Calculations on SnGe₇As₈Se₈ (#3) with r²SCAN+D3(BJ) yield a me* of 0.44 m0.